First-principles data

Within LDA, neutral antisite tin on the germanium sublattice (Sn_Ge) in Ge1 Sn1 Te3 in P-31m, trigonal (30-atom cell, chemical potentials of the pure elements) is found to have a defect formation enthalpy ΔHf of 0.05 eV.

The neutral gallium vacancy (V_Ga) (site 3 of 6) in As1 Ga4 Sb3 in Cm, monoclinic (32-atom cell, chemical potentials of the pure elements) was studied in r2SCAN, where its defect formation enthalpy ΔHf equals 2.43 eV.

Within MS1, the neutral niobium vacancy (V_Nb) in Nb1 Ni1 Sn1 in F-43m, cubic (24-atom cell, chemical potentials of the pure elements) (remark: doubtful: it includes the strain energy of another functional's geometry) is found to have a defect formation enthalpy ΔHf of -0.88 eV.

Neutral antisite vanadium on the hafnium sublattice in Ga4 Hf1 V2 in I4/mmm, tetragonal (28-atom cell, chemical potentials of the pure elements) was studied in PBEsol, where its defect formation enthalpy ΔHf equals 1.52 eV.

Within PBEsol, the neutral gallium vacancy (V_Ga) (site 1 of 5) in Al1 Ga7 P8 in Pm, monoclinic (32-atom cell, chemical potentials of the pure elements) (remark: doubtful) is found to have a defect formation enthalpy ΔHf of 4.38 eV.

The neutral magnesium vacancy (V_Mg) in Mg1 O6 Si1 Y2 in R-3, rhombohedral (40-atom cell, chemical potentials of the pure elements) was studied in HSE06 (remark: doubtful: it includes the strain energy of another functional's geometry), where its defect formation enthalpy ΔHf equals 9.54 eV.

A neutral native aluminum interstitial (Al_i) in Al3 Ir2 Ni1 Y3 in P31m, trigonal (27-atom cell, chemical potentials of the pure elements) was studied in vdW-DF-cx (remark: doubtful: it includes the strain energy of another functional's geometry), where its defect formation enthalpy ΔHf equals 2.18 eV.

Within HSE06, the neutral molybdenum vacancy (V_Mo) in C5 Mo2 Si3 in Cm, monoclinic (30-atom cell, chemical potentials of the pure elements) (remark: doubtful: it includes the strain energy of another functional's geometry) is found to have a defect formation enthalpy ΔHf of 2.63 eV.

Within SevenNet-l3i5 (machine-learned potential), the neutral potassium vacancy (V_K) (14-fold site) in Cu3 K3 P2 in R-3m, rhombohedral (32-atom cell, chemical potentials of the pure elements) is found to have a defect formation enthalpy ΔHf of 0.69 eV.

Within SOGGA, the neutral antimony vacancy (V_Sb) (site 2 of 3) in As1 B6 P2 Sb3 in P3m1, trigonal (48-atom cell, chemical potentials of the pure elements) (remark: doubtful: it includes the strain energy of another functional's geometry) is found to have a defect formation enthalpy ΔHf of 4.67 eV.

Within r2SCAN+D3(BJ), the neutral scandium vacancy (V_Sc) in O4 Sc1 Ta1 in P2/m, monoclinic (24-atom cell, chemical potentials of the pure elements) is found to have a defect formation enthalpy ΔHf of 14.50 eV.

Within PBEsol, a neutral P vacancy (site 2 of 3) in In8P3As5 in R3m (48-atom cell, from the pure elements) is found to have a defect formation enthalpy ΔHf of 2.40 eV.

The neutral tungsten vacancy (V_W) (site 1 of 5) in Cu1 Ir5 Mo1 W5 in Pm, monoclinic (24-atom cell, chemical potentials of the pure elements) was studied in r2SCAN+SOC, where its defect formation enthalpy ΔHf equals 3.09 eV.

Within r2SCAN, a neutral C interstitial in Si7C in I-42m (32-atom cell, Si-rich) is found to have a defect formation enthalpy ΔHf of 2.23 eV.

The neutral oxygen vacancy (V_O) in La1 Mg1 N1 O1 in Pmc2_1, orthorhombic (32-atom cell, chemical potentials of the pure elements) was studied in SevenNet-0 (machine-learned potential), where its defect formation enthalpy ΔHf equals 5.62 eV.

Neutral antisite tellurium on the selenium sublattice (Te_Se) (site 2 of 4) in a sheet of Hf2 Pt1 Se4 Te2 (27-atom cell, chemical potentials of the pure elements) was studied in HSE06, where its defect formation enthalpy ΔHf equals 0.68 eV.